diamond cubic Si (space group Fd-3m), Pd on Si's site next to interstitial H, charge 0, spin 1/2, about C1 symmetry, nucleus: Si with 1 H at 1.70 Å, 3 Si at 2.32 to 2.37 Å and 1 Pd at 2.44 Å, 4.04 Å from the atom with the most spin; r2SCAN on HSE06 geometries (remark: the isotropic part lacks core polarization); isotropic hyperfine interaction with the ²⁹Si nucleus: -22.8 MHz; ²⁹Si anisotropic hyperfine parameter b (with A∥ = a + 2b): -11.2 MHz
quartz (SiO2) (space group P3_221, trigonal), O_{i}-P_{Si} pair, charge 0, spin 1/2, about C2 symmetry, nucleus: Si with 4 O at 1.60 to 1.64 Å, 4.04 Å from the atom with the most spin, mean of 2 alike; r2SCAN on HSE06 geometries (remark: the isotropic part lacks core polarization); isotropic hyperfine interaction with the ²⁹Si nucleus: 0.32 MHz; ²⁹Si anisotropic hyperfine parameter b (with A∥ = a + 2b): -0.23 MHz
4H-SiC (space group P63mc), F on C's site next to interstitial O, 4H polytype, charge 0, spin 1/2, on the quasi-cubic site of C, about Cs symmetry, nucleus: Si with 4 C at 1.89 to 1.91 Å, 3.15 Å from the atom with the most spin; HSE06 hybrid DFT (remark: probably depends on the cell's size; the isotropic part lacks core polarization); isotropic hyperfine interaction with the ²⁹Si nucleus: -106 MHz; ²⁹Si anisotropic hyperfine parameter b (with A∥ = a + 2b): -0.73 MHz
Si2N2O (space group Cmc21), Fe on Si's site, charge -2, spin 2, about C1 symmetry, nucleus: Si with 1 O at 1.64 Å and 3 N at 1.64 to 1.75 Å, 3.04 Å from the atom with the most spin; r2SCAN on HSE06 geometries (remark: the isotropic part lacks core polarization); isotropic hyperfine interaction with the ²⁹Si nucleus: 2.73 MHz; ²⁹Si anisotropic hyperfine parameter b (with A∥ = a + 2b): -0.49 MHz
beta-Si3N4 (space group P6_3/m, hexagonal), P_{Si}-C_{N} pair, charge +1, spin 1/2, on the N site with 3 Si at a mean 1.73 Å, about Cs symmetry, nucleus: Si with 4 N at 1.72 to 1.78 Å, 4.28 Å from the atom with the most spin, mean of 2 alike; HSE06 hybrid DFT (remark: the isotropic part lacks core polarization); isotropic hyperfine interaction with the ²⁹Si nucleus: -1.87 MHz; ²⁹Si anisotropic hyperfine parameter b (with A∥ = a + 2b): -0.48 MHz
zincblende SiGe (space group F-43m, cubic), point defect V_{Si}, an ordered alloy, charge -1, spin 3/2, about Td symmetry, nucleus: Si with 4 Ge at 2.40 to 2.41 Å, 4.76 Å from the atom with the most spin, mean of 12 alike; r2SCAN on HSE06 geometries (remark: the isotropic part lacks core polarization); isotropic hyperfine interaction with the ²⁹Si nucleus: 0.97 MHz; ²⁹Si anisotropic hyperfine parameter b (with A∥ = a + 2b): -0.13 MHz